With vdW-DF-C09, we obtain for the (001) HfGa2 surface in I41/amd, No. 141 (6.3-Å-thick slab) a work function Φ of 3.98 eV.
Calculations on the (010) CrB-type ZrNi surface (9.9-Å-thick slab) with DFT (LDA) yield a work function Φ of 3.87 eV.
Calculations on the (010) Ti3MoN2 surface in Imm2, No. 44 (6.2-Å-thick slab) with DFT-r2SCAN yield a work function Φ of 3.50 eV.
With PBE+D3(BJ), we obtain for the (110) L21 LuCu2In surface (9.3-Å-thick slab) a work function Φ of 3.83 eV.
With DFT-PBE, we obtain for the (111) L12 HfRh3 surface (9.1-Å-thick slab) a work function Φ of 4.59 eV.
With rev-vdW-DF2, we obtain for the (100) YRu2Si2 surface in I4/mmm, No. 139 (4.1-Å-thick slab) a work function Φ of 4.56 eV.
Calculations on the (10-10) surface of ZrN in P63/mmc (5.5 Å film) with DFT-PBEsol yield a work function Φ of 3.48 eV. In the lab, ZrN (Fm-3m) shows a work function of 3.9 eV.
With DFT-PBEsol, we obtain for the (010) CdCrTe2 surface in R3m, No. 160 (6.7-Å-thick slab) a work function Φ of 4.57 eV.
With DFT-r2SCAN, we obtain for a (101) film of Ta2Si (about 10 Å thick, with Pb for the outermost Si) a work function Φ of 4.02 eV.
With DFT (LDA), we obtain for the (100) TiNiSi2 surface in Pmn21, No. 31 (7.6-Å-thick slab) a work function Φ of 4.47 eV.
With DFT-PBEsol, we obtain for the (100) Ni3Fe surface in I4/mmm, No. 139 (3.5-Å-thick slab) a work function Φ of 4.84 eV.
With DFT-PBE, we obtain for the (100) VOTe surface in Cmmm, No. 65 (6.4-Å-thick slab) a work function Φ of 5.07 eV.
Calculations on the (100) Ti2Mo5 surface in C2/m, No. 12 (9.8-Å-thick slab) with DFT-PBE yield a work function Φ of 3.77 eV.
Calculations on the (11-20) Rb6PAs surface in P-6m2, No. 187 (15.3-Å-thick slab) with DFT-PBE (remark: doubtful) yield a work function Φ of 2.26 eV.
Calculations on an atomically thin sheet of 1T-CrTe2 (1 layer thick) with vdW-DF-C09 yield a work function Φ of 5.20 eV.
Calculations on the (001) Co2GeSi surface in P21, No. 4 (9.0-Å-thick slab) with DFT-PBEsol yield a work function Φ of 4.59 eV.